Simulation summary

alpha-NaAlH4 (1 0 1), terminated by H over H, Al and H, from the bulk band edges | HSE06 | conduction band minimum below the vacuum level: 2.4 eV
C14H12Br2N2Pb [C2/c], (20-1) surface, ending in Br (out of HBr) over H, H, H (out of HBr), PbC14N2H6, HBr, H, H, H, H, HBr and PbC14N2H6, from the bulk band edges | r2SCAN+rVV10 | conduction band minimum below the vacuum level: 3.9 eV
orthorhombic Ba2 Hg1 S3 (1 0 1) [Pnma], terminated by Hg over 2 S, from the bulk band edges | r2SCAN+rVV10 | conduction band minimum below the vacuum level: 3.7 eV
orthorhombic Be1 H4 N1 O4 P1 (1 1 0) [Pna2_1], terminated by half a plane of O over 2 H, from the bulk band edges | r2SCAN | conduction band minimum below the vacuum level: 0.8 eV
hexagonal Br3 Cs1 Ni1 (11-20) [P6_3/mmc], terminated by half a plane of CsNiBr over Br, from the bulk band edges | r2SCAN+U+rVV10 | conduction band minimum below the vacuum level: 3.1 eV
Zn3In2O6 [P21/m], (001) surface, ending in 3 O over 3 Zn, from the bulk band edges | r2SCAN | conduction band minimum below the vacuum level: 5.2 eV
monoclinic ordered In0.5Ga0.5Br2 (0 1 0) [P2/c], terminated by 2 Br over In, from the bulk band edges | r2SCAN+rVV10 | conduction band minimum below the vacuum level: 3.8 eV
orthorhombic ZnSb (0 0 1) [Pbca], terminated by Zn over Sb, from the bulk band edges | HSE06 | conduction band minimum below the vacuum level: 3.9 eV
triclinic Cu2 S3 Se1 Sn1 Zn1 (1 1 -1) [P1], terminated by Se over CuZn, from the bulk band edges | HSE06 | conduction band minimum below the vacuum level: 5.1 eV
monoclinic B3 La1 O6 (0 1 0) [C2/c], terminated by 2 B over 2 O, from the bulk band edges | r2SCAN | conduction band minimum below the vacuum level: 1.9 eV
tetragonal Ba1 Ge2 P2 (0 0 1) [P4_2mc], terminated by half a plane of Ba over Ba and 2 Ge, from the bulk band edges | r2SCAN | conduction band minimum below the vacuum level: 1.5 eV
monoclinic Mo2 Ni3 O11 Te1 (1 1 -1) [C2/m], terminated by O over O and O, from the bulk band edges | HSE06 | conduction band minimum below the vacuum level: 4.2 eV
EuCl2 [Pnma], (001) surface, ending in Cl over Eu, Cl and Cl, from the bulk band edges | r2SCAN+rVV10 | conduction band minimum below the vacuum level: 1.7 eV
anapaite (Ca2Fe(PO4)2·4H2O), (0 1 1) facet, terminated by CaH over 2 O, from the bulk band edges | HSE06 | conduction band minimum below the vacuum level: -0.5 eV
cubic Ba2 Hf1 O6 Sn1 (1 0 0) [Fm-3m], terminated by HfSnO4 over Ba2O2, from the bulk band edges | r2SCAN | conduction band minimum below the vacuum level: 1.2 eV
tetragonal C8 N8 Ni2 W1 (1 1 2) [I4/mcm], terminated by 2 C over 2 N, from the bulk band edges | r2SCAN | conduction band minimum below the vacuum level: 4.5 eV
Ba3Al4O9 [P-1], (010) surface, ending in O over 2 Al, from the bulk band edges | r2SCAN | conduction band minimum below the vacuum level: 1.4 eV
orthorhombic Au1 K1 S5 (0 1 0) [Ibam], terminated by S over 2 S and AuS2, from the bulk band edges | r2SCAN | conduction band minimum below the vacuum level: 4.1 eV
rhombohedral Gd1 Rb1 S2 (10-11) [R-3m], terminated by half a plane of Rb over S, from the bulk band edges | r2SCAN+rVV10 | conduction band minimum below the vacuum level: 1.9 eV
orthorhombic Hg1 I1 N1 O3 (0 1 3) [Pnma], terminated by half a plane of I over half a plane of O, half a plane of O, half a plane of N, half a plane of O, half a plane of Hg, half a plane of Hg, half a plane of O, half a plane of N, half a plane of O, half a plane of O, half a plane of I and I, from the bulk band edges | HSE06 | conduction band minimum below the vacuum level: 4.1 eV
tetragonal Al2 Mn1 Te4 (0 0 1) [I-42m], terminated by half a plane of Mn over 2 Te, from the bulk band edges | r2SCAN+rVV10 | conduction band minimum below the vacuum level: 4.5 eV
orthorhombic Al3 N1 O3 (1 0 0) [Pnma], terminated by half a plane of AlON over Al2O2, AlON and Al2O2, from the bulk band edges | HSE06 | conduction band minimum below the vacuum level: 2.1 eV
MgScRhO4 [Imma], (001) surface, ending in half a plane of Mg over Rh2O4, from the bulk band edges | HSE06 | conduction band minimum below the vacuum level: 1.9 eV
HfS2 [R-3m], (0001) surface, ending in S over Hf, from the bulk band edges | HSE06 | conduction band minimum below the vacuum level: 5.2 eV
RbVP2S7 [C2], (10-1) surface, ending in P over S, from the bulk band edges | HSE06 | conduction band minimum below the vacuum level: 4.0 eV
Zn4CoO5 [P3m1], (11-20) surface, ending in Zn4CoO5 over Zn4CoO5, pattern: 2 of 2 that end so, from the bulk band edges | r2SCAN+U | conduction band minimum below the vacuum level: 4.8 eV
Sr5(AsO4)3F [P63/m], (10-11) surface, ending in half a plane of O over Sr, O, half a plane of O and SrAsO, from the bulk band edges | r2SCAN | conduction band minimum below the vacuum level: 1.3 eV
monoclinic As1 Be2 Ge2 P3 (0 0 1) [C2], terminated by half a plane of As over Be, from the bulk band edges | r2SCAN | conduction band minimum below the vacuum level: 3.8 eV
rhombohedral As2 Ge1 Te4 (10-110) [R-3m], terminated by Te over As, from the bulk band edges | r2SCAN+rVV10 | conduction band minimum below the vacuum level: 4.3 eV
MgZn7O8 [Cm], (021) surface, ending in Zn4O4 over MgZn3O4, from the bulk band edges | HSE06 | conduction band minimum below the vacuum level: 4.2 eV
cubic F6 O6 Sb4 Zn3 (3 1 0) [I-43m], terminated by O (out of O2F2) over Sb, Sb, OF2 (out of O2F2), ZnO2, O2F (out of O2F2) and Sb, from the bulk band edges | HSE06 | conduction band minimum below the vacuum level: 3.2 eV
orthorhombic Ag2SO4 (0 1 0), terminated by 2 O over Ag, from the bulk band edges | r2SCAN | conduction band minimum below the vacuum level: 4.7 eV